{"compound": "CsCuS4", "space_group": "No. 19", "method": "r2SCAN+rVV10", "hole mass (along a) [m_e]": 2.5, "hole mass (along b) [m_e]": 13, "hole mass (along c) [m_e]": 49}
{"compound": "Li4AgCl5", "space_group": "No. 156", "method": "r2SCAN meta-GGA", "hole mass (in the ab plane) [m_e]": 2.9}
{"compound": "CsRb2Mo3F12", "space_group": "No. 166", "method": "r2SCAN+U", "hole mass (in the ab plane) [m_e]": 5.3}
{"compound": "CsRb3Te2", "space_group": "No. 115", "method": "r2SCAN+rVV10", "hole mass (in the ab plane) [m_e]": 5.7, "hole mass (along c) [m_e]": 2.5}
{"compound": "LaWO4F", "space_group": "No. 12", "method": "r2SCAN meta-GGA", "hole mass (at 15° from [101]) [m_e]": 13, "hole mass (at 4° from [10−1]) [m_e]": 18}
{"compound": "Rb2CuClF3", "space_group": "No. 41", "method": "r2SCAN meta-GGA", "hole mass (along a) [m_e]": 3.8, "hole mass (along b) [m_e]": 3.9}
{"compound": "fergusonite LuNbO4", "method": "r2SCAN meta-GGA", "hole mass (at 16° from the normal to the bc plane) [m_e]": 1.3, "hole mass (at 16° from c) [m_e]": 2.9, "hole mass (along b) [m_e]": 8.2}
{"compound": "ZnInAlS4", "space_group": "No. 82", "method": "r2SCAN meta-GGA", "hole mass (in the ab plane) [m_e]": 2.2, "hole mass (along c) [m_e]": 1.6}